1. tetragonal KTlMgF4 (space group I4mm, tetragonal): r2SCAN nearest neighbours (Mg–F) 1.98 Å, nearest neighbours (Tl–F) 2.75 Å, nearest neighbours (K–F) 2.81 Å
2. triclinic C30H20Cu4N2O16 (space group P-1, triclinic): r2SCAN+rVV10 nearest neighbours (H–O) 0.98 Å, nearest neighbours (H–C) 1.08 Å, nearest neighbours (C–O) 1.25 Å, nearest neighbours (N–C) 1.34 Å, nearest neighbours (C–C) 1.38 Å, nearest neighbours (Cu–O) 1.94 Å
3. monoclinic TlS2IO8 (space group C2/m, monoclinic): r2SCAN nearest neighbours (S–O) 1.44 Å, nearest neighbours (I–O) 2.15 Å, nearest neighbours (Tl–O) 2.84 Å
4. trigonal Ni4Ta2O9 (space group P-3c1, trigonal): r2SCAN+U nearest neighbours (Ta–O) 1.90 Å, nearest neighbours (Ni–O) 2.03 Å
5. V2P2O7 (space group C2/m): r2SCAN+U nearest neighbours (P–O) 1.52 Å, nearest neighbours (V–O) 2.11 Å
6. tetragonal CaY3Rh4 (space group P4/mmm, tetragonal): r2SCAN nearest neighbours (Y–Rh) 2.92 Å, nearest neighbours (Ca–Rh) 2.98 Å
7. Ba2CaYCo8O14 (space group P1): r2SCAN+U nearest neighbours (Co–O) 1.80 Å, nearest neighbours (Y–O) 2.20 Å, nearest neighbours (Ca–O) 2.31 Å, nearest neighbours (Ba–O) 2.73 Å
8. monoclinic OsSbTe (space group P21/c, monoclinic): r2SCAN nearest neighbours (Os–Te) 2.61 Å, nearest neighbours (Os–Sb) 2.68 Å
9. orthorhombic Ba3Ni4As4 (space group Pmmm, orthorhombic): r2SCAN nearest neighbours (Ni–As) 2.32 Å, nearest neighbours (Ba–Ni) 3.25 Å
10. orthorhombic Sr3Al (space group Pnma, orthorhombic): r2SCAN nearest neighbours (Sr–Al) 3.38 Å
11. tetragonal BaRhSbF (space group P4/nmm, tetragonal): r2SCAN nearest neighbours (Rh–Sb) 2.60 Å, nearest neighbours (Ba–F) 2.65 Å
12. trigonal TlCdTeBr (space group P3m1, trigonal): r2SCAN+rVV10 nearest neighbours (Cd–Br) 2.68 Å, nearest neighbours (Cd–Te) 2.82 Å, nearest neighbours (Tl–Br) 3.20 Å
13. KTa(PO4)2 (space group P-3): r2SCAN nearest neighbours (P–O) 1.48 Å, nearest neighbours (Ta–O) 1.96 Å, nearest neighbours (K–O) 3.03 Å
14. hexagonal Cu6InGe (space group P-6m2, hexagonal): r2SCAN nearest neighbours (Cu–Cu) 2.53 Å, nearest neighbours (Cu–Ge) 2.63 Å, nearest neighbours (Cu–In) 2.67 Å
15. monoclinic Li3Pm2SmS6 (space group C2/m, monoclinic): r2SCAN nearest neighbours (Li–S) 2.76 Å, nearest neighbours (Sm–S) 2.80 Å, nearest neighbours (Pm–S) 2.81 Å
16. orthorhombic Y3Cu4Ge2Si2 (space group Immm, orthorhombic): r2SCAN nearest neighbours (Cu–Si) 2.48 Å, nearest neighbours (Ge–Ge) 2.52 Å, nearest neighbours (Y–Ge) 2.89 Å, nearest neighbours (Y–Si) 2.96 Å